compound	system	functional	remark	result
an O vacancy with added H near the interface of amorphous Al2O3 on amorphous SiO2	1.2 Å into the amorphous Al2O3 from interface 2	HSE06	one site in one model; a metastable level; the passivant doesn't stay bonded at the defect; includes a wider rearrangement of the stack; an unsure charge correction; this method missed its lab check	+3/+2 CTL referenced to the VBM of amorphous Al2O3 3.18 eV
near-interface oxygen vacancy in the Al2O3/In-terminated InP(001) stack	0.1 Å into the amorphous Al2O3 from interface 1, the upper cation-terminated (001) face of InP against Al2O3, at a site bonded to 1 Al + 2 In	HSE06	one site in one model; one charge is only metastable; includes a wider rearrangement of the stack; a charge may be bound only by the small cell; this method missed its lab check	-1/-2 CTL referenced to the VBM of amorphous Al2O3 3.86 eV; E_CBM(a-Al2O3) − ε(-1/-2) 1.58 eV